Relaxed structures from a DFT study of atomic C adsorbed on Al/Ru-terminated RuAl(110)

They can include metastable forms and reference structures, such as a clean host or a free molecule. Learned potentials proposed many of the starting structures, and made any amorphous part.

A slab (Al32CRu32), relaxed in rev-vdW-DF2 with the first 32 atoms held:
65
Lattice="10.3674 0 0 -3.4558 9.7744 0 0 0 20" pbc="T T F"
Ru 0.864 1.222 6
Al 3.456 1.222 6
Ru 6.048 1.222 6
Al 8.639 1.222 6
Al 0 3.665 6
Ru 2.592 3.665 6
Al 5.184 3.665 6
Ru 7.776 3.665 6
Ru -0.864 6.109 6
Al 1.728 6.109 6
Ru 4.32 6.109 6
Al 6.912 6.109 6
Al -1.728 8.553 6
Ru 0.864 8.553 6
Al 3.456 8.553 6
Ru 6.048 8.553 6
Al 0 0 8.116
Ru 2.592 0 8.116
Al 5.184 0 8.116
Ru 7.776 0 8.116
Ru -0.864 2.444 8.116
Al 1.728 2.444 8.116
Ru 4.32 2.444 8.116
Al 6.912 2.444 8.116
Al -1.728 4.887 8.116
Ru 0.864 4.887 8.116
Al 3.456 4.887 8.116
Ru 6.048 4.887 8.116
Ru -2.592 7.331 8.116
Al 0 7.331 8.116
Ru 2.592 7.331 8.116
Al 5.184 7.331 8.116
Ru 0.857 1.232 10.232
Al 3.456 1.221 10.214
Ru 6.041 1.222 10.206
Al 8.621 1.195 10.174
Al -0.002 3.664 10.205
Ru 2.578 3.667 10.231
Al 5.183 3.665 10.212
Ru 7.787 3.663 10.231
Ru -0.859 6.098 10.232
Al 1.745 6.134 10.173
Ru 4.325 6.107 10.206
Al 6.91 6.109 10.214
Ru 6.05 8.547 10.206
Al -1.729 8.552 10.212
Ru 0.859 8.557 10.207
Al 3.455 8.552 10.225
Ru 7.788 0.02 12.305
Ru 4.333 2.439 12.306
Al 6.894 2.447 12.347
Al 3.47 4.882 12.348
Ru 6.034 4.893 12.306
Al -0.012 7.344 12.348
Ru 2.577 7.311 12.305
Al 5.169 7.339 12.34
Ru 7.764 7.342 12.306
Al -3.448 9.759 12.348
Ru -0.855 9.765 12.306
Al 1.739 9.764 12.34
Al 1.774 2.412 12.359
Ru 9.501 2.437 12.367
Ru 0.865 4.893 12.364
Al 8.592 4.919 12.359
C 0 3.666 13.447

A slab (Al32CRu32), relaxed in rev-vdW-DF2 with the first 32 atoms held:
65
Lattice="10.3674 0 0 -3.4558 9.7744 0 0 0 20" pbc="T T F"
Ru 0.864 1.222 6
Al 3.456 1.222 6
Ru 6.048 1.222 6
Al 8.639 1.222 6
Al 0 3.665 6
Ru 2.592 3.665 6
Al 5.184 3.665 6
Ru 7.776 3.665 6
Ru -0.864 6.109 6
Al 1.728 6.109 6
Ru 4.32 6.109 6
Al 6.912 6.109 6
Al -1.728 8.553 6
Ru 0.864 8.553 6
Al 3.456 8.553 6
Ru 6.048 8.553 6
Al 0 0 8.116
Ru 2.592 0 8.116
Al 5.184 0 8.116
Ru 7.776 0 8.116
Ru -0.864 2.444 8.116
Al 1.728 2.444 8.116
Ru 4.32 2.444 8.116
Al 6.912 2.444 8.116
Al -1.728 4.887 8.116
Ru 0.864 4.887 8.116
Al 3.456 4.887 8.116
Ru 6.048 4.887 8.116
Ru -2.592 7.331 8.116
Al 0 7.331 8.116
Ru 2.592 7.331 8.116
Al 5.184 7.331 8.116
Ru 0.847 1.198 10.2
Al 3.432 1.199 10.22
Ru 6.02 1.241 10.214
Al 8.617 1.216 10.207
Al -0.013 3.635 10.22
Ru 2.592 3.665 10.243
Al 5.197 3.696 10.22
Ru 7.776 3.666 10.2
Ru -0.836 6.09 10.214
Al 1.752 6.131 10.22
Ru 4.337 6.133 10.2
Al 6.935 6.115 10.207
Al -1.726 8.528 10.207
Ru 0.864 8.553 10.2
Al 3.454 8.577 10.207
Ru 6.048 8.553 10.191
Ru 7.733 0.03 12.321
Al 5.136 0.061 12.332
Ru 9.402 2.399 12.312
Ru 4.17 2.549 12.317
Al 6.838 2.469 12.332
C 2.592 3.665 12.309
Ru 1.014 4.781 12.318
Al -1.655 4.863 12.333
Ru 6.149 4.932 12.312
Ru -2.549 7.301 12.322
Al 0.048 7.27 12.333
Ru 2.6 7.441 12.312
Al 5.242 7.413 12.34
Ru -0.872 9.664 12.312
Al 6.854 9.693 12.34
Al 1.459 2.063 12.538
Al 3.725 5.267 12.538
